DFT results

## orthorhombic lithium carbide LiC (Immm), (100) surface plane, 7.3 Å film
LDA results
remark: doubtful: it includes the strain energy of another functional's geometry
surface energy σ: 0.60 J m⁻²

## CdO (Fm-3m), (001) surface, 7.2 Å film
optB86b-vdW results
remark: doubtful: it includes the strain energy of another functional's geometry
surface energy σ: 0.88 J m⁻²
measured: CdO (Fm-3m): mean surface energy = 0.5 J/m² (rough surface enthalpy from heat of dissolution of powder, heat of solution calorimetry)

## CsCl-type CuY, (110) surface plane, 9.7 Å film
PW91 results
remark: doubtful: it includes the strain energy of another functional's geometry
surface energy σ: 1.26 J m⁻²

## Ta2VC3 (Immm), (001) surface, 18.5 Å film
PET-OMat-S (machine-learned potential) results
surface energy σ: 2.94 J m⁻²

## LiMg2Pt (Fm-3m), (110) surface, 9.0 Å film
PBE results
remark: doubtful: it includes the strain energy of another functional's geometry
surface energy σ: 1.05 J m⁻²

## orthorhombic ordered Nb₀.₅Ta₀.₅Si (Amm2), (010) surface plane, 4.9 Å film
RPBE results
remark: doubtful: it includes the strain energy of another functional's geometry
surface energy σ: 1.95 J m⁻²

## tetragonal Bi₂O₂S (I4/mmm), (100) surface plane, 5.7 Å film
SCAN results
remark: doubtful: it includes the strain energy of another functional's geometry
surface energy σ: 0.93 J m⁻²

## tetragonal niobium arsenide NbAs (I4₁md), (100) surface plane, 5.2 Å film
PBE results
remark: doubtful: the cell's symmetry or starting geometry may have kept it from a lower structure
surface energy σ: 2.28 J m⁻²

## tetragonal CuPSiZr (P4/nmm), (100) surface plane, 5.3 Å film
r2SCAN results
remark: doubtful: it includes the strain energy of another functional's geometry
surface energy σ: 2.02 J m⁻²

## orthorhombic intermetallic CoFe (Cmmm), (100) surface plane, 5.6 Å film
PET-OMat-S (machine-learned potential) results
surface energy σ: 2.65 J m⁻²

## orthorhombic ordered In₀.₆Ga₀.₄As (Imm2), (100) surface plane, 4.2 Å film
PBEsol results
surface energy σ: 0.49 J m⁻²

## tetragonal europium cobalt silicide EuCo₂Si₂ (I4/mmm), (101) surface plane, 3.6 Å film
PET-OMat-S (machine-learned potential) results
surface energy σ: 1.68 J m⁻²

## orthorhombic NiGe (Pnma), (001) surface, 8.8 Å film
PBE results
surface energy σ: 1.36 J m⁻²

## α-MoB2 (P6/mmm), (11-20) surface, 9.1 Å film
r2SCAN results
surface energy σ: 2.24 J m⁻²

## hexagonal aluminum vanadium carbide AlVC₂ (P6₃mc), (112̄0) surface plane, 6.6 Å film
revPBE results
remark: doubtful: it includes the strain energy of another functional's geometry
surface energy σ: 1.93 J m⁻²

## C2Si (P3m1), (11-20) surface, 5.9 Å film
Tersoff (force field) results
surface energy σ: 0.79 J m⁻²